Relaxed structures from a DFT study of HCl adsorbed on Si-terminated Mo3Si(110) precovered with 8.9 Cl per nm²

They can include metastable forms and reference structures, such as a clean host or a free molecule. Learned potentials proposed many of the starting structures, and made any amorphous part.

A slab (Cl13HMo48Si24), relaxed in rev-vdW-DF2 with the first 32 atoms held:
86
Lattice="11.9807 0 0 -3.9936 11.2955 0 0 0 25" pbc="T T F"
Si 5.99 0 6
Si 9.984 1.412 6
Si 1.997 2.824 6
Si 5.99 4.236 6
Si -1.997 5.648 6
Si 1.997 7.06 6
Si 5.99 8.472 6
Si -1.997 9.884 6
Mo 0.499 0.706 6.865
Mo 3.494 0.706 6.865
Mo -0.499 3.53 6.865
Mo 8.486 3.53 6.865
Mo 4.493 6.354 6.865
Mo 7.488 6.354 6.865
Mo 0.499 9.178 6.865
Mo 3.494 9.178 6.865
Mo 7.987 0.706 7.729
Mo 5.99 2.118 7.729
Mo 3.994 3.53 7.729
Mo 1.997 4.942 7.729
Mo 0 6.354 7.729
Mo -1.997 7.766 7.729
Mo 7.987 9.178 7.729
Mo 5.99 10.589 7.729
Mo 1.498 2.118 8.594
Mo 10.483 2.118 8.594
Mo 6.489 4.942 8.594
Mo 9.485 4.942 8.594
Mo 2.496 7.766 8.594
Mo 5.491 7.766 8.594
Mo -1.498 10.589 8.594
Mo 1.498 10.589 8.594
Si 11.953 0.014 9.405
Si 3.994 1.423 9.448
Si 8.006 2.807 9.45
Si 0.02 4.255 9.417
Si 3.965 5.662 9.405
Si 7.987 7.071 9.447
Si 0.02 8.454 9.448
Si 4.014 9.903 9.417
Mo 6.526 0.76 10.328
Mo 5.469 3.472 10.313
Mo 2.556 3.618 10.344
Mo -1.462 6.408 10.335
Mo -2.519 9.121 10.313
Mo 6.549 9.267 10.345
Mo 9.426 0.638 10.444
Mo 1.439 6.284 10.444
Mo 1.999 0.669 11.082
Mo 0.016 2.144 11.085
Mo 9.998 3.577 11.126
Mo 7.983 4.939 11.132
Mo 5.991 6.318 11.082
Mo 4.008 7.792 11.087
Mo 2.013 9.226 11.131
Mo -0.002 10.587 11.136
Mo 4.479 2.043 12.04
Mo 3.702 5.131 12.008
Mo 8.465 7.693 12.036
Mo 7.697 10.782 12.01
Mo 7.498 2.242 12.055
Mo -0.478 7.9 12.05
Mo 0.32 4.673 12.154
Mo 4.312 10.332 12.155
Si 1.998 2.743 12.636
Si 5.987 8.392 12.635
Si 5.929 0.037 12.844
Si 10.047 1.514 12.755
Si 9.912 5.679 12.84
Si 2.056 7.159 12.756
Si 5.994 4.217 12.861
Si -1.994 9.863 12.861
Cl 11.34 0.482 14.306
Cl 8.627 2.194 14.337
Cl 3.337 6.124 14.301
Cl 0.606 7.809 14.333
Cl 3.116 2.311 14.402
Cl 7.103 7.968 14.402
Cl 0.496 4.465 14.488
Cl 4.514 10.145 14.489
Cl 6.175 4.491 14.936
Cl 9.536 5.611 14.897
Cl -1.813 10.129 14.937
Cl 1.536 11.237 14.917
H 2.483 9.408 16.382
Cl 2.677 8.446 17.235

A slab (Cl13HMo48Si24), relaxed in rev-vdW-DF2 with the first 32 atoms held:
86
Lattice="11.9807 0 0 -3.9936 11.2955 0 0 0 25" pbc="T T F"
Si 5.99 0 6
Si 9.984 1.412 6
Si 1.997 2.824 6
Si 5.99 4.236 6
Si -1.997 5.648 6
Si 1.997 7.06 6
Si 5.99 8.472 6
Si -1.997 9.884 6
Mo 0.499 0.706 6.865
Mo 3.494 0.706 6.865
Mo -0.499 3.53 6.865
Mo 8.486 3.53 6.865
Mo 4.493 6.354 6.865
Mo 7.488 6.354 6.865
Mo 0.499 9.178 6.865
Mo 3.494 9.178 6.865
Mo 7.987 0.706 7.729
Mo 5.99 2.118 7.729
Mo 3.994 3.53 7.729
Mo 1.997 4.942 7.729
Mo 0 6.354 7.729
Mo -1.997 7.766 7.729
Mo 7.987 9.178 7.729
Mo 5.99 10.589 7.729
Mo 1.498 2.118 8.594
Mo 10.483 2.118 8.594
Mo 6.489 4.942 8.594
Mo 9.485 4.942 8.594
Mo 2.496 7.766 8.594
Mo 5.491 7.766 8.594
Mo -1.498 10.589 8.594
Mo 1.498 10.589 8.594
Si 11.974 0.001 9.399
Si 4.003 1.435 9.405
Si 7.988 2.818 9.443
Si 0.019 4.252 9.441
Si 3.988 5.649 9.399
Si 7.996 7.083 9.407
Si 0 8.466 9.444
Si 4.012 9.899 9.439
Mo 6.545 0.746 10.337
Mo 2.536 3.639 10.329
Mo -1.441 6.395 10.336
Mo 6.529 9.288 10.337
Mo 9.432 0.647 10.39
Mo 5.456 3.449 10.37
Mo 1.445 6.294 10.387
Mo -2.53 9.096 10.371
Mo 2.003 0.705 11.045
Mo 5.997 6.352 11.045
Mo -0.008 2.129 11.121
Mo 9.996 3.565 11.144
Mo 8.007 4.961 11.107
Mo 3.983 7.774 11.119
Mo 2.008 9.21 11.143
Mo 0.019 10.608 11.107
Mo 4.373 1.913 11.996
Mo 7.586 2.213 12.042
Mo 3.626 5.18 12.002
Mo 8.37 7.564 11.998
Mo -0.4 7.856 12.046
Mo 7.628 10.835 12.003
Mo 0.387 4.755 12.218
Mo 4.373 10.396 12.211
Si 1.978 2.789 12.63
Si 5.965 8.423 12.632
Si 6.051 4.287 12.739
Si -1.934 9.932 12.743
Si 5.961 0.004 12.849
Si 10.005 1.504 12.819
Si 9.958 5.654 12.85
Si 2.017 7.144 12.827
Cl 3.182 2.179 14.322
Cl 4.623 5.146 14.315
Cl 7.156 7.836 14.335
Cl -3.358 10.802 14.314
Cl 7.072 3.092 14.375
Cl -0.909 8.745 14.38
Cl 4.637 10.255 14.545
Cl 0.632 4.636 14.579
Cl 10.258 1.856 14.858
Cl 9.52 5.506 14.896
Cl 2.301 7.523 14.857
Cl 1.548 11.156 14.898
H 0.755 2.928 16.337
Cl 1.098 2.104 17.281

A slab (Cl13HMo48Si24), relaxed in rev-vdW-DF2 with the first 32 atoms held:
86
Lattice="11.9807 0 0 -3.9936 11.2955 0 0 0 25" pbc="T T F"
Si 5.99 0 6
Si 9.984 1.412 6
Si 1.997 2.824 6
Si 5.99 4.236 6
Si -1.997 5.648 6
Si 1.997 7.06 6
Si 5.99 8.472 6
Si -1.997 9.884 6
Mo 0.499 0.706 6.865
Mo 3.494 0.706 6.865
Mo -0.499 3.53 6.865
Mo 8.486 3.53 6.865
Mo 4.493 6.354 6.865
Mo 7.488 6.354 6.865
Mo 0.499 9.178 6.865
Mo 3.494 9.178 6.865
Mo 7.987 0.706 7.729
Mo 5.99 2.118 7.729
Mo 3.994 3.53 7.729
Mo 1.997 4.942 7.729
Mo 0 6.354 7.729
Mo -1.997 7.766 7.729
Mo 7.987 9.178 7.729
Mo 5.99 10.589 7.729
Mo 1.498 2.118 8.594
Mo 10.483 2.118 8.594
Mo 6.489 4.942 8.594
Mo 9.485 4.942 8.594
Mo 2.496 7.766 8.594
Mo 5.491 7.766 8.594
Mo -1.498 10.589 8.594
Mo 1.498 10.589 8.594
Si 11.954 0.005 9.433
Si 3.992 1.424 9.448
Si 8.001 2.8 9.433
Si 0.016 4.258 9.419
Si 3.97 5.672 9.418
Si 7.999 7.062 9.448
Si 0.031 8.457 9.418
Si 4.011 9.908 9.418
Mo 6.522 0.772 10.331
Mo 5.45 3.485 10.312
Mo 2.543 3.619 10.341
Mo -1.429 6.428 10.341
Mo -2.525 9.124 10.312
Mo 6.541 9.23 10.331
Mo 9.434 0.635 10.448
Mo 1.444 6.279 10.446
Mo 1.996 0.674 11.089
Mo 0.021 2.134 11.097
Mo 9.992 3.555 11.097
Mo 7.958 4.93 11.089
Mo 5.991 6.343 11.122
Mo 4.032 7.809 11.117
Mo 2.025 9.229 11.117
Mo -0.01 10.587 11.122
Mo 4.462 2.065 12.034
Mo 7.503 2.275 12.033
Mo 3.679 5.124 12.021
Mo 8.447 7.718 12.035
Mo -0.389 8 12.021
Mo 7.631 10.656 12.033
Mo 0.302 4.663 12.18
Mo 4.322 10.348 12.151
Si 1.987 2.755 12.659
Si 9.922 5.616 12.659
Si 5.903 0.049 12.817
Si 10.052 1.508 12.754
Si 2.065 7.157 12.753
Si 6.066 8.405 12.817
Si 5.98 4.215 12.864
Si -2.013 9.867 12.864
Cl 11.311 0.51 14.298
Cl 8.691 2.362 14.298
Cl 3.222 6.003 14.322
Cl 0.592 7.863 14.322
Cl 3.013 2.363 14.472
Cl 0.223 4.551 14.532
Cl 9.21 6.453 14.472
Cl 4.386 10.438 14.479
Cl 6.158 7.911 14.849
Cl 1.412 11.268 14.849
Cl 6.183 4.444 14.941
Cl -1.864 10.135 14.941
H 3.39 9.038 16.181
Cl 2.882 8.317 17.135

A slab (Cl13HMo48Si24), relaxed in rev-vdW-DF2 with the first 32 atoms held:
86
Lattice="11.9807 0 0 -3.9936 11.2955 0 0 0 25" pbc="T T F"
Si 5.99 0 6
Si 9.984 1.412 6
Si 1.997 2.824 6
Si 5.99 4.236 6
Si -1.997 5.648 6
Si 1.997 7.06 6
Si 5.99 8.472 6
Si -1.997 9.884 6
Mo 0.499 0.706 6.865
Mo 3.494 0.706 6.865
Mo -0.499 3.53 6.865
Mo 8.486 3.53 6.865
Mo 4.493 6.354 6.865
Mo 7.488 6.354 6.865
Mo 0.499 9.178 6.865
Mo 3.494 9.178 6.865
Mo 7.987 0.706 7.729
Mo 5.99 2.118 7.729
Mo 3.994 3.53 7.729
Mo 1.997 4.942 7.729
Mo 0 6.354 7.729
Mo -1.997 7.766 7.729
Mo 7.987 9.178 7.729
Mo 5.99 10.589 7.729
Mo 1.498 2.118 8.594
Mo 10.483 2.118 8.594
Mo 6.489 4.942 8.594
Mo 9.485 4.942 8.594
Mo 2.496 7.766 8.594
Mo 5.491 7.766 8.594
Mo -1.498 10.589 8.594
Mo 1.498 10.589 8.594
Si 4.002 1.436 9.404
Si 7.972 2.823 9.443
Si 0.002 4.263 9.441
Si 3.985 5.652 9.401
Si 7.996 7.058 9.401
Si -0.002 8.445 9.439
Si 4.009 9.885 9.443
Si 7.98 11.271 9.406
Mo 6.532 0.74 10.317
Mo 9.441 0.671 10.317
Mo 2.531 3.64 10.328
Mo -2.53 9.067 10.335
Mo 5.455 3.448 10.372
Mo 1.437 6.287 10.427
Mo -1.439 6.421 10.427
Mo 6.527 9.261 10.373
Mo 1.997 0.708 11.017
Mo -0.016 2.119 11.12
Mo 9.984 3.526 11.14
Mo 7.987 4.944 11.108
Mo 5.991 6.356 11.066
Mo 3.993 7.764 11.108
Mo 1.996 9.18 11.14
Mo 0.016 10.589 11.116
Mo 4.39 1.887 11.994
Mo 3.64 5.15 12.003
Mo 8.336 7.553 12.005
Mo 7.59 10.821 11.997
Mo 7.587 2.16 12.059
Mo 4.39 10.547 12.06
Mo 0.381 4.698 12.206
Mo -0.379 8.008 12.2
Si 1.996 2.755 12.626
Si -1.988 9.965 12.629
Si 6.066 4.253 12.744
Si 5.913 8.459 12.745
Si 9.963 1.416 12.849
Si 9.877 5.542 12.826
Si 2.107 7.162 12.826
Si 2.012 11.29 12.853
Cl 3.198 2.126 14.321
Cl 4.666 5.085 14.312
Cl 7.321 7.636 14.315
Cl -3.165 10.591 14.334
Cl 7.08 3.02 14.39
Cl 4.892 9.685 14.392
Cl -0.647 8.085 14.526
Cl 0.633 4.64 14.553
Cl 10.269 1.705 14.904
Cl 9.507 5.324 14.862
Cl 2.464 7.385 14.863
Cl 1.683 10.988 14.901
H 0.71 2.881 16.339
Cl 1.107 2.079 17.28

A slab (Cl12Mo48Si24), relaxed in rev-vdW-DF2 with the first 32 atoms held:
84
Lattice="11.9807 0 0 -3.9936 11.2955 0 0 0 25" pbc="T T F"
Si 5.99 0 6
Si 9.984 1.412 6
Si 1.997 2.824 6
Si 5.99 4.236 6
Si -1.997 5.648 6
Si 1.997 7.06 6
Si 5.99 8.472 6
Si -1.997 9.884 6
Mo 0.499 0.706 6.865
Mo 3.494 0.706 6.865
Mo -0.499 3.53 6.865
Mo 8.486 3.53 6.865
Mo 4.493 6.354 6.865
Mo 7.488 6.354 6.865
Mo 0.499 9.178 6.865
Mo 3.494 9.178 6.865
Mo 7.987 0.706 7.729
Mo 5.99 2.118 7.729
Mo 3.994 3.53 7.729
Mo 1.997 4.942 7.729
Mo 0 6.354 7.729
Mo -1.997 7.766 7.729
Mo 7.987 9.178 7.729
Mo 5.99 10.589 7.729
Mo 1.498 2.118 8.594
Mo 10.483 2.118 8.594
Mo 6.489 4.942 8.594
Mo 9.485 4.942 8.594
Mo 2.496 7.766 8.594
Mo 5.491 7.766 8.594
Mo -1.498 10.589 8.594
Mo 1.498 10.589 8.594
Si 11.953 0.014 9.405
Si 3.993 1.423 9.447
Si 8.006 2.806 9.448
Si 0.02 4.255 9.417
Si 3.965 5.662 9.405
Si 7.988 7.071 9.447
Si 0.02 8.453 9.448
Si 4.014 9.903 9.417
Mo 6.526 0.761 10.333
Mo 5.468 3.473 10.312
Mo 2.555 3.619 10.344
Mo -1.461 6.408 10.334
Mo -2.518 9.12 10.313
Mo 6.549 9.266 10.344
Mo 9.427 0.635 10.443
Mo 1.439 6.284 10.444
Mo 1.998 0.669 11.083
Mo 0.015 2.144 11.086
Mo 9.998 3.577 11.127
Mo 7.983 4.937 11.133
Mo 5.991 6.317 11.083
Mo 4.01 7.792 11.086
Mo 2.013 9.227 11.127
Mo -0.003 10.587 11.131
Mo 4.473 2.046 12.036
Mo 3.701 5.133 12.01
Mo 8.469 7.691 12.037
Mo 7.695 10.779 12.01
Mo 7.506 2.25 12.051
Mo -0.48 7.897 12.052
Mo 0.318 4.676 12.155
Mo 4.314 10.322 12.155
Si 1.995 2.745 12.636
Si 5.992 8.389 12.636
Si 5.922 0.034 12.841
Si 10.047 1.51 12.754
Si 9.915 5.68 12.842
Si 2.059 7.162 12.754
Si 5.991 4.213 12.86
Si -1.992 9.863 12.859
Cl 11.331 0.469 14.308
Cl 8.619 2.181 14.336
Cl 3.347 6.118 14.307
Cl 0.635 7.826 14.339
Cl 3.11 2.313 14.404
Cl 7.109 7.962 14.403
Cl 0.499 4.474 14.49
Cl 4.49 10.112 14.49
Cl 6.175 4.484 14.937
Cl 9.532 5.598 14.9
Cl -1.813 10.128 14.937
Cl 1.544 11.246 14.896
